| compound | symmetry | system | theory | remark | result |
|---|---|---|---|---|---|
| non-crystalline HfO2 with 6.7 surface OH groups per square nanometer | - | reaction O-[C5H13O2Si]* + HfCp2Me2 → O-Hf(C5H5)2Me* + [C5H13O2Si]Me* (HfCp2Me2 = bis(cyclopentadienyl)dimethylhafnium) at a full inhibitor layer of trimethoxy(propyl)silane (bound by Si(nPr)(OMe)3 + H* → SiC5H13O2* + CH4O; 2.5 per nm²), less one molecule per cell,, slab cell with a surface area of 1.19 nm² | r2SCAN+rVV10 | an unconfirmed saddle; one patch of a glass that a learned potential made | Si–C distance between the reacting atoms in the transition state 2.33 Å; Hf–O distance between the reacting atoms in the transition state 3.22 Å; Si–O distance between the reacting atoms in the transition state 1.68 Å; Hf–C distance between the reacting atoms in the transition state 2.52 Å |
| p(2×2)-O/Ir(111) (0.25 ML, fcc hollow) | - | Co atom (bonded to 7 C, and to 2 Ir of the surface) of intact adsorbed CoCp(CO)2, at a coverage of 0.98/nm² | RPBE ΔSCF on r2SCAN+rVV10 geometries | not checked against measurements; partly dissociated, with a bond stretched by over 18%; at best metastable, as a reacted form is lower; a bond of the surface opens; less sure for a transition metal in a compound | core-level Co 2p3/2 binding-energy shift (relative to Co bonded to 7 C in gaseous CoCp(CO)2, after adding the adsorbate-free surface's work function) -2.12 eV |
| the gas-phase dissociation MoCpF⁻ → MoCp⁻ + F | - | - | ωB97M-V//ωB97X-D3(BJ) | not checked against measurements | dissociation energy D_0 6.09 eV |
| alpha-alumina | - | Na-for-Al substitution, 1×10²⁰ cm⁻³ of defects in the -2 charge state, neglecting phonon-carrier scattering | HSE06 (partly with r2SCAN force constants) + T-matrix and Boltzmann transport | the same calculation in r2SCAN missed its lab check on dopants that give free carriers | average defect scattering rate of 2 THz phonons from mass contrast alone 0.0016 ns⁻¹; average defect scattering rate of 3 THz phonons from mass contrast alone 0.0086 ns⁻¹; average defect scattering rate of 4 THz phonons from mass contrast alone 0.030 ns⁻¹; average defect scattering rate of 6 THz phonons from mass contrast alone 0.22 ns⁻¹; average defect scattering rate of 8 THz phonons from mass contrast alone 1.3 ns⁻¹; average defect scattering rate of 12 THz phonons from mass contrast alone 2.4 ns⁻¹ |
| two-atom system of uncharged Se and Mo in free space | - | μ < 0 if Mo is δ−, lowest-energy electronic solution found | scalar-relativistic r2SCAN | - | dipole moment at a separation of 0.7 Å -3.01 D; dipole moment at a separation of 0.8 Å -3.27 D; dipole moment at a separation of 0.9 Å -3.20 D; dipole moment at a separation of 1 Å -2.41 D; dipole moment at a separation of 1.1 Å -0.97 D; dipole moment at a separation of 1.2 Å -0.95 D |
| Si3N4(0001) (β phase, NH2: 6.0 nm⁻², NH: 6.0 nm⁻²) | - | Al atom (in AlClH2N; bonded to N and Cl, and to 3 N of the surface) of the adsorbed product of the step N-AlMeCl* + NH3 → N-AlCl(NH2)* + CH4 (earlier: AlMe2Cl monomer binds at N-H and loses Me as CH4), at a coverage of 0.67/nm² | r2SCAN ΔSCF on r2SCAN+rVV10 geometries | its lab check passed, but had no case like this; its calibration, in a metal, may not carry over; the product may have lower forms | Al 2p3/2 binding energy (referenced to the vacuum level of the adsorbate-free surface, calibrated to one measured line) 77.61 eV |
| gas-phase dissociative ionization e⁻ + EtSH → CH3CHSH⁺ + H + 2 e⁻ | - | parent molecule: ethanethiol | ωB97M-V//ωB97X-D3(BJ) | not checked against measurements | thermodynamic energy threshold E_thr at 0 K 10.80 eV |
| reaction cyclo[CH(Si)CHCHCHCH]* → (Cp)* + Si* on Si-terminated ZrSi2(021) (axes c < a < b) | - | - | harmonic transition-state theory on optB88-vdW//rev-vdW-DF2 | the same calculation in rev-vdW-DF2 missed its lab check on barriers; the saddle has no imaginary mode on a rigid slab | 200 °C forward rate constant, log10(k/s⁻¹) 8.7; 300 °C forward rate constant, log10(k/s⁻¹) 9.3; 400 °C forward rate constant, log10(k/s⁻¹) 9.7; log10 of the reverse rate coefficient in s⁻¹ per surface site at 300 °C, for unit coverages of the reacting species 7.7 |
| gaseous Au(CNMe) | - | name: (methyl isocyanide)gold | ωB97M-V//ωB97X-D3(BJ) | - | Au 6s character of the excess-electron orbital in the fragmented anion 98 %; RMS radius of the excess-electron orbital in the fragmented anion 1.9 Å |
| non-crystalline SiO2 with 4.1 surface OH per nm² | - | reaction O-H* + SiH4 → O-SiH3* + H2 (first ligand exchange), lateral cell area of 1.45 nm² | r2SCAN+rVV10 | one patch of a glass that a learned potential made | q_Bader of the reacting Si atom at the TS 2.89 e |
| chlorine-terminated Si(001)-2×1 surface with SB steps in the rebonded configuration | - | reaction SiH3(g) + Cl* → SiH3Cl(g) (abstraction by a radical) at a surface Si atom that is rebonded to a step, lateral cell area of 4.73 nm² | rev-vdW-DF2//r2SCAN+rVV10 | not checked against measurements | reaction energy from separated reactants to separated products -0.49 eV; E_rxn with the gaseous product still adsorbed, relative to the separated reactants -0.87 eV; energy required to desorb the gaseous product 0.37 eV |
| the aqueous equilibrium [Sc(H2O)7]³⁺ + C2H4O7P2⁴⁻ ⇌ [Sc(C2H5O7P2)(OH)(H2O)3]⁻ + 3 H2O | - | ligand, in any protonation state: 1-hydroxyethane-1,1-diphosphonate | ωB97M-V/C-PCM//B3LYP-D4 with no outer waters | the same calculation in ωB97M-V/SMD missed its lab check | log₁₀ K_bind (25 °C) 74.8 |
| amorphous In-Ga-Zn oxide (In:Ga:Zn = 1:1:2) | - | O atom (bonded to 1 In, 1 Ga and 2 Zn; 3.73 Å from the defect) at interstitial H (charge -1; as H on metal; nearest metals Zn at 1.7 Å, Zn at 1.7 Å, Ga at 2.5 Å, Zn at 3.0 Å and Ga at 3.2 Å) | LAK on r2SCAN geometries | such values missed their lab check; a learned potential made the glass; usually not the lowest form at this charge; the sign means little, as η is near 1 | nuclear quadrupole coupling constant C_Q of ¹⁷O 4.09 MHz |
| aqueous cleavage of the Si-O bond of Si(OSi(OH)3)2F-OSi(OH)3 (a cluster model of SiO2) by acid hydrolysis with H3O⁺ | - | 3 additional explicit water molecules, 1 M etchant, associative mechanism | r2SCAN-D4/SMD//B3LYP-D4 | this method missed its lab check; probably too high, as the hydronium must stay beside the bond | Gibbs free energy of association of the separated reactants into the reactant complex at 25 °C 17.4 kJ mol⁻¹; activation free energy from the separated reactants to the first transition state (Si–O bond formation) at 25 °C 76.0 kJ mol⁻¹; relative Gibbs energy of intermediate 1 (adduct, 25 °C, separated reactants = 0) 73.1 kJ mol⁻¹; second-intermediate free energy referenced to the free reactants (adduct, 25 °C) 85.7 kJ mol⁻¹; ΔG(separated reactants → product complex) at 25 °C 44.3 kJ mol⁻¹ |
| beta-gallium oxide | C2/m, #12 | Si-for-Ga substitution, Ga_tet site, +1 charge state | DFT (PBEsol) | - | on-site force constant of Si along the softest direction 34.7 eV/Å²; Si self-force constant in the principal direction of intermediate stiffness 40.1 eV/Å²; on-site spring constant k_max of silicon in the direction of greatest stiffness 41.4 eV/Å² |
| gaseous GeFCl | - | name: chlorofluorogermylene | ωB97X-D3(BJ) | - | zero-point energy E_ZP 0.081 eV |
| tetragonal Nb4N3 (niobium nitride) | I4/mmm, #139 | Ru diffusing by the vacancy mechanism, occupying the Nb lattice site, associated with a missing Nb atom | r2SCAN meta-GGA | this method missed its lab check | activation energy for diffusion with a frozen-in vacancy concentration 3.13 eV |
| cubic Mg-Ag-Zn compound MgAg2Zn | Fm-3m, #225 | r2SCAN lattice parameters and atomic positions | PBEsol + Boltzmann transport with a constant mean free path | the same calculation in r2SCAN missed its lab check | Hall carrier density at 295 K from the absolute value of the average Hall coefficient 11.6 ×10²² cm⁻³; Hall mobility per nanometre of carrier mean free path (T = 295 K) 0.613 cm² V⁻¹ s⁻¹ |
| hydroxylated monoclinic ZrO2(-111), with 4.5 bridging OH per nm² | - | reaction RuCpEt(CO)2 → Ru(C5H5)Et(CO)* + CO (RuCpEt(CO)2 = dicarbonyl(cyclopentadienyl)(ethyl)ruthenium), 1.33 nm² cell, gas at 10 Pa | transition-state theory on r2SCAN+rVV10 | this method missed its lab check on sticking probabilities; with estimated vibrations | log10(ν / s⁻¹) of the reaction out of the adsorbed state at 250 °C 13.5; log10 k_fwd (k_fwd in s⁻¹, adsorbed reactant) at 250 °C -4.9 |
| gaseous triazole | - | name: 1,2,4-triazole | B2GP-PLYP-D3(BJ)//ωB97X-D3(BJ) | - | ionization energy without geometry relaxation 10.41 eV; adiabatic IP 9.96 eV |
| monoclinic Ca4Pd4Si3 (calcium palladium silicide) | C2/c, #15 | structure optimized with r2SCAN, axes chosen so that a > c > b | PBEsol + Boltzmann transport with a constant mean free path | the same calculation in r2SCAN missed its lab check | ordinary Hall effect (OHE) coefficient averaged over orientations at 295 K (weak field, negative for electrons) 1.69 ×10⁻¹⁰ m³/C |
| uncovered Cu(111) substrate | - | one impact of a neutral 25 eV H atom, normally incident on a substrate at 0 K, aimed 0.1 Å off the outermost copper atom, along a line 0.10 Å from top-layer copper and 1.36 Å from copper 2.1 Å beneath the top, depths from the outermost substrate atom, negative on the vacuum side | r2SCAN molecular dynamics | the pseudopotentials make the closest collision's repulsion too high; one trajectory, not a mean; leaves out the loss to the electrons, which may be larger | ΔE_pot at 0.1 fs -0.06 eV; ΔE_pot at 1 fs -1.05 eV; ΔE_pot at 1.9 fs -2.10 eV; ΔE_pot at 2.8 fs 3.89 eV; ΔE_pot at 3.4 fs 24.31 eV; ΔE_pot at 4.4 fs -0.06 eV |
| gas-phase dissociative ionization e⁻ + Nb(NtBu)(OH)2 → Nb(OH)2 + NtBu⁺ (rearranged) + 2 e⁻ | - | - | PBE0-D3(BJ)//ωB97X-D3(BJ) | not checked against measurements | thermodynamic energy threshold E_thr at 0 K 10.92 eV |
| Zr–N bond breaking by acid (H3O⁺) hydrolysis at an oxidized zirconium nitride surface in water (cluster model: Zr(OH)3-NHZr(OH)3) | - | explicit solvation by 3 extra waters, 1 molar etchant, hydrolytic mechanism | PBE0-D3(BJ)/SMD//B3LYP-D4 | this method missed its lab check; rough, as its top isn't a saddle; the metal has fewer neighbors than in many solids, so may react far more easily than its film; the metal may hold too few waters; ωB97M-V's barriers on metals are below measured ones; forms with a further bridge, which can be much lower, were left out | Gibbs energy of activation at 25 °C taken as the largest increase from the reactants or any preceding minimum 47.0 kJ mol⁻¹; log10(k_Eyring/s⁻¹) per bond at 25 °C with 1 mol/L etchant 4.6 |
| a shorted capacitor of wurtzite Ga0.67Sc0.33N (0001) between N-ended NbN(111) electrodes | - | 8 cation planes thick, ordered alloy with zigzag chains of the rarer cation, rock-salt NbN strained to fit the film, abrupt single-domain model, planes counted from the interface that the polarization points away from | r2SCAN+rVV10 | not checked against measurements; the electrode is strained by up to 6.2%; an electrode reconstructed | DOS at the Fermi level in cation layer 7 0.0013 per eV per cation; DOS at the Fermi level in cation layer 8 0.011 per eV per cation |
| vapor-phase abstraction reaction of MoO2Cl2 with hydrogen atoms producing MoO2Cl and HCl | - | - | transition-state theory with Eckart tunneling on PW6B95-D3(BJ)//ωB97X-D3(BJ) | not checked against measurements; a lower saddle may exist | log10 of the high-pressure-limit rate constant (cm³ molecule⁻¹ s⁻¹) at 100 °C -12.0; log10 of the high-pressure-limit rate constant (cm³ molecule⁻¹ s⁻¹) at 200 °C -11.7; log10 of the high-pressure-limit rate constant (cm³ molecule⁻¹ s⁻¹) at 300 °C -11.5; log10 of the high-pressure-limit rate constant (cm³ molecule⁻¹ s⁻¹) at 400 °C -11.3 |
| gas-phase reaction HfCp2Cl2 + cyclo[NHSiH2NHSiH2] → Hf(cyclo[NSiH2NHSiH2])CpCl2 + CpH | - | second reactant: a molecular model of a silazane ring of two Si; surface modeled: silicon nitride | ωB97M-V//ωB97X-D3(BJ) | not checked against measurements; a structure keeps a stray imaginary mode | 298 K reaction enthalpy 43.9 kJ mol⁻¹; Δ_rG(100 °C, 1 bar) 34.7 kJ mol⁻¹; Δ_rG(200 °C, 1 bar) 33.4 kJ mol⁻¹; Δ_rG(300 °C, 1 bar) 32.2 kJ mol⁻¹; Δ_rG(400 °C, 1 bar) 31.3 kJ mol⁻¹ |
| Al(C2H5)3* → Al(C2H5)2* + C2H5* on Al-terminated θ-CuAl2(001) with 21.9 preadsorbed Cu atoms per nm² | - | lateral cell area: 1.46 nm² | RPBE//rev-vdW-DF2 | the surface itself rearranges; the layer rearranges into a lower form than its reference; an adsorbed state may be short-lived; the layer has a lower arrangement that the search missed; counts from the reactant's rearranged layer; the layer is metastable | activation energy (E_a) relative to the adsorbed reactant state 0.29 eV |
| magnesium oxide | - | Fe interstitial defect | r2SCAN meta-GGA | a lower state may be missing | no. of unpaired e⁻ (charge +3) 5; no. of unpaired e⁻ (charge +2) 4; no. of unpaired e⁻ (charge +1) 3; no. of unpaired e⁻ (charge 0) 2; on-site magnetic moment of Fe in the +3 charge state, integrated over the PAW sphere 3.68 Bohr magnetons; on-site magnetic moment of Fe in the +2 charge state, integrated over the PAW sphere 3.28 Bohr magnetons |
| Te-site Ga in free-standing 2H-MoTe2 single layer | - | - | HSE06 hybrid DFT | the spin is unsure; such sites, shapes and spins missed their lab check | total spin magnetisation (q = +1) 0.0 Bohr magnetons |
| an extra H atom in amorphous Ti35Al15N50 | - | in one cell, at the most stable site, with nearby atoms Ti 1.86, Ti 1.89, Ti 1.89, Ti 1.94 Å away, without zero-point energy | PBEsol on rescaled r2SCAN geometries | not checked against measurements; a learned potential made the glass | solution energy E_s per dissolved atom at the energetically preferred site, from H2 gas -0.64 eV |
| non-crystalline InGaZnO4 formed by cooling at 270 kelvin per picosecond | - | In atom (with a share of the trapped electrons; neighbours O at 2.11, 2.18, 2.19, 2.44 and 2.58 Å; nearest metal Ga at 2.72 Å; 1.71 Å from the defect) at an O vacancy (charge 0; the missing O was bonded to 2 In and 1 Ga; nearest metals Ga at 1.6 Å, In at 1.7 Å, In at 2.5 Å, In at 3.5 Å and In at 3.5 Å) | r2SCAN meta-GGA | such values missed their lab check, which had only other elements; a learned potential made the glass | ¹¹⁵In NMR quadrupolar coupling parameter C_Q 155 MHz; EFG tensor asymmetry 0.37 |